First-principles data

With HISS, we obtain for self-trapped holes (peroxide, charge state +2) in amorphous In-Ga-O (In:Ga = 2:1) (located within a few Å of an O atom contributing to the VBM, whose bonds were originally 1.82 Å to Ga and 2.11 and 2.25 Å to In, εF at the CBM, relative to the defect-free host) (remark: a learned potential made the glass; not checked against measurements, and a related check on crystals missed; one site in one model) a formation energy (charge +2) of 3.74 eV.

With RPBE//rev-vdW-DF2, we obtain for CHNCH on the mixed aluminum/cobalt-terminated CoAl (110) surface (remark: the same calculation in rev-vdW-DF2 missed its lab check) a formation energy (against CH4(g), NH3(g) and H2(g)) of 4.30 eV.

With RPBE//rev-vdW-DF2, we obtain for cyclo[C(C)CCCCHCH] adsorbed on Ru(10-15) (remark: the same calculation in rev-vdW-DF2 missed its lab check) a formation energy (against CH4(g) and H2(g)) of 10.41 eV.

With rev-vdW-DF2, we obtain for CH2C(N)N on the mixed nickel/silicon-terminated NiSi (111) surface (remark: this method missed its lab check) a formation energy (against CH4(g), NH3(g) and H2(g)) of 2.12 eV.

Calculations on cyclo[CH(SiI)CHCHCHCH]/TaSi2(10-12) adsorption system (Si-terminated surface) with r2SCAN+rVV10//rev-vdW-DF2 (remark: the same calculation in rev-vdW-DF2 missed its lab check) yield a formation energy (against HI(g), SiH4(g), CH4(g) and H2(g)) of 4.21 eV.

Calculations on a near-interface V_O at the 4H-SiC(0001)/Al2O3 interface (4.8 Å into the amorphous Al2O3 from interface 1, the Si face, (0001), of 4H-SiC against Al2O3, at a site bonded to 4 Al, Fermi level at the VBM of 4H-SiC, against O2 molecules) with HSE06 hybrid DFT (remark: one site in one model; a lower structure may be missing; not checked against measurements) yield a formation energy (charge +2) of 3.36 eV.

Calculations on cyclo-C(CHCH2)CHCHCHCH adsorbed on Co(0001) with rev-vdW-DF2 (remark: this method missed its lab check) yield a formation energy (against CH4(g) and H2(g)) of 5.85 eV.

With HSE06 hybrid DFT, we obtain for N on O's site in amorphous Ga-Zn oxide (Ga:Zn = 5:1) (at an O site originally bonded to Ga at 1.79 Å, Ga at 1.88 Å, Ga at 1.91 Å, Fermi level at the conduction band minimum, against ½N2 and ½O2) (remark: a learned potential made the glass; not checked against measurements, and a related check on crystals missed; one site in one model) a formation energy (charge +1) of 6.53 eV and a formation energy (charge -1) of 2.83 eV.

With HISS, we obtain for interstitial Cl in amorphous In-Ga-Zn oxide (In:Ga:Zn = 1:2:1) (at a site where it rests at charge -1 as a chloride ion, with Cl bonded to Ga at 2.32 Å, Zn at 2.70 Å, Zn at 2.79 Å, Fermi level at the conduction band minimum, against ½Cl2) (remark: a learned potential made the glass; not checked against measurements; one site in one model) a formation energy (charge -1) of -1.07 eV.

Calculations on NH_ads on nickel (111) with rev-vdW-DF2 (remark: this method missed its lab check) yield a formation energy (against NH3(g) and H2(g)) of -0.25 eV.

With rev-vdW-DF2, we obtain for cyclo[CH2CH2CH2CH2CH2CH] adsorbed on Mo(111) (remark: this method missed its lab check) a formation energy (against CH4(g) and H2(g)) of 3.48 eV.

With r2SCAN+rVV10//rev-vdW-DF2, we obtain for the Si-precovered (12.8 adatoms/nm²) mixed Co/Si termination of CoSi(100) with one H adatom added (supercell area of 1.56 nm²) (remark: the same calculation in rev-vdW-DF2 missed its lab check on clean surfaces; the slab's lower magnetic state isn't used) a formation energy (against H2(g)) of -0.65 eV.